Simulation summary

Within r²SCAN, amorphous SiO2/HfO2 with an oxide layer of 75% Ca and 25% Ge (remark: a learned potential made the glass) is found to have a ΔVt of -0.713 V, a Δt (thickness added to the stack) of 2.17 Å and an E$_{form}$ per cation w.r.t. crystalline oxide of -0.541 eV.
Within r²SCAN, the amorphous SiO$_{2}$/HfO$_{2}$ interface modified by an oxide layer of 50 at.% Ag and 50 at.% W on a cation basis (remark: a learned potential made the glass) is found to have a ΔVt of -0.657 V, a Δt (thickness added to the stack) of 3.15 Å and an E$_{form}$ per cation w.r.t. crystalline oxide of -0.077 eV.